Computed values

With r2SCAN+rVV10, we obtain for VNi$_4$S$_4$ (space group I$\bar{4}$2m, No. 121) (on the lattice of HfNi4S4) an electronic DOS in a window of about ±0.2 eV centered on the Fermi energy of 1.125 states/eV per atom.
With HSE06 hybrid DFT, we obtain for Ti$_6$C$_3$N (space group C2, No. 5) a formation enthalpy of -1.11 eV per atom.
With DFT (PBEsol), we obtain for Cu$_4$Zr$_2$Te$_5$S (space group Cm, No. 8) a volume per atom of 23.2 Å³/atom.
Calculations on MnIrCoGe (space group F$\bar{4}$3m, No. 216) with r2SCAN meta-GGA yield a total magnetic moment per atom of 1.26 Bohr magnetons per atom.
With DFT-LDA, we obtain for A15 Nb$_3$Ir (+1.2% biaxial strain in the (111) plane) an electronic DOS in a window of about ±0.2 eV centered on the Fermi energy of 0.700 states/eV per atom.
With r2SCAN+rVV10, we obtain for HNiO$_2$ (space group Pmn2$_1$, No. 31) a spectral reflectance at 589 nm of 17.47 %, a refractive index at 589 nm of 2.334, a k at 589 nm of 0.442, a refractive index at 193 nm of 1.165 and a k at 193 nm of 1.033.
Calculations on TiSe3 (space group Cmcm) (+2.4% biaxial strain in the (010) plane, other dimensions held) with rev-vdW-DF2 yield an electronic DOS in a window of about ±0.2 eV centered on the Fermi energy of 0.163 states/eV per atom, a strain-induced change in total energy of 6.982 meV atom⁻¹ and a mean in-plane stress σ$_∥$ (positive = tensile) of 2.326 GPa.
With TASK, we obtain for Ba$_2$MgSeO$_6$ (space group Fm$\bar{3}$m, No. 225) a median optical transition energy of 11.38 eV.
Calculations on Ba$_2$SrRuO$_6$ (space group Fm$\bar{3}$m, No. 225) with revTPSS yield an electronic DOS in a window of about ±0.2 eV centered on the Fermi energy of 0.496 states/eV per atom, a spin polarization near E$_F$ of 97.73 % and a maximum atom-resolved spin moment of 1.292 Bohr magnetons.
Calculations on Ti$_3$Nb$_3$Pt$_2$ (space group R32, No. 155) with revTPSS yield a volume per atom of 16.3 Å³/atom.
Calculations on MoRh6Ga (space group P4/mmm) (+1.2% uniaxial strain along [100]) with SevenNet-0 (machine-learned potential) yield a volume per atom of 14.5 Å³/atom.
Calculations on AuCu$_3$Sn$_4$ (space group P$\bar{3}$m1, No. 164) (+1% uniaxial strain along [11-20], other dimensions held) with r2SCAN meta-GGA yield a ⟨d$_{NN}$⟩ of 2.625 Å, a shortest Sn–neighbor distance in the first coordination shell of 2.713 Å and a maximum first-shell bond length around tin of 2.845 Å.
With optB88-vdW, we obtain for Nb$_2$TaVGe$_2$ (space group Immm, No. 71) a volume per atom of 16.6 Å³/atom.
With r2SCAN meta-GGA, we obtain for Rb$_2$NaTa$_3$Se$_9$ (space group P$\bar{3}$m1, No. 164) a formation enthalpy of -0.88 eV per atom.
Calculations on Nb3WCo8Al4 (space group Pm-3m) with SCAN+rVV10 yield an electronic DOS in a window of about ±0.4 eV centered on the Fermi energy of 0.185 states/eV per atom, a spin polarization near E$_F$ of 89.45 % and a maximum atom-resolved spin moment of 1.244 Bohr magnetons.
With MACE-MPA-0 (machine-learned potential), we obtain for Ca$_2$UCdO$_6$ (space group Fm$\bar{3}$m, No. 225) a wavenumber of the lowest-lying optical phonon at the Brillouin zone centre (negative if imaginary) of -228.5 cm-1.
With MACE-MPA-0 (machine-learned potential), we obtain for ZrCo$_2$NiSi$_5$ (space group P3m1, No. 156) a wavenumber of the lowest-lying optical phonon at the Brillouin zone centre (negative if imaginary) of 73.77 cm-1.
Calculations on TaNb$_2$Si$_6$ (space group I2$_1$2$_1$2$_1$, No. 24) (I212121 order with 67% unlike pairs) with DFT (PBEsol) yield a formation enthalpy of -0.64 eV per atom.
Calculations on Sc2Ti2O7 (space group Fd-3m) with HSE06 hybrid DFT yield a calculated E$_{gap}$ of 4.04 eV.
With SCAN, we obtain for Pb$_5$S$_2$I$_6$ (space group C2/m, No. 12) a hole effective mass (harmonic mean over directions) of 0.787 m0.
With HSE06 hybrid DFT, we obtain for MnPdSb4 (space group P2/m) (spins parallel) a calculated E$_{gap}$ of 0.00 eV.
Calculations on TaO$_2$ (tantalum(IV) oxide) (space group P$\bar{3}$m1, No. 164) with rVV10 yield a formation enthalpy of -2.43 eV per atom.
With r2SCAN meta-GGA, we obtain for NbGeC2 (space group P3m1) (+1% biaxial strain in the (0001) plane) a volume per atom of 13.3 Å³/atom.
With r2SCAN meta-GGA, we obtain for Mg$_4$LaIn$_3$ (space group P4/mmm, No. 123) a c$_{33}$ of 78.77 GPa, a c$_{44}$ of 30.34 GPa, a Hill-averaged Poisson ratio of 0.254, a longitudinal wave speed c$_L$ in a polycrystal of 4.273 km s⁻¹, an aggregate shear-wave velocity V$_S$ of 2.454 km s⁻¹ and a Debye temperature Θ$_D$ from the average sound velocity of 272.8 K.
Calculations on Ag$_3$Zn$_2$F$_7$ (space group I4/mmm, No. 139) with DFT (PBEsol) yield a volume per atom of 13.2 Å³/atom.
With BEEF-vdW, we obtain for C (carbon) (space group R$\bar{3}$m, No. 166) (+3.6% shear strain between [1-100] and [11-20]) (remark: doubtful: the cell may not be fully relaxed) a strain-induced change in total energy of 15.42 meV atom⁻¹ and a shear stress of 13.85 GPa.
Calculations on HfTiVTe$_6$ (space group P3m1, No. 156) with r2SCAN+rVV10 yield a formation enthalpy of -0.74 eV per atom.
With DFT-LDA, we obtain for SrAlO3 (space group Pm-3m) a volume per atom of 10.6 Å³/atom.
Calculations on RbGaHf$_2$O$_6$ (space group P4/mmm, No. 123) with MACE-MPA-0 (machine-learned potential) yield a formation enthalpy of -2.81 eV per atom.
With PBEsol+DMFT, we obtain for Ru$_2$IrCo$_3$Ni$_2$ (space group Pmmm, No. 47) (-0.75% biaxial strain in the (001) plane) a largest local d moment surviving at long times in the paramagnet of 0.834 Bohr magnetons, a max. d-shell μ$_{inst}$ of 1.636 Bohr magnetons and a quasiparticle mass enhancement of 1.844.
With r2SCAN meta-GGA, we obtain for Y2N (space group P63mc) a formation enthalpy of -1.26 eV per atom.
Calculations on Ga$_4$AlP$_2$As$_3$ (space group Imm2, No. 44) (+2.4% biaxial strain in the (010) plane, other dimensions held) with HSE06 hybrid DFT (remark: doubtful) yield a k at 589 nm of 0.049.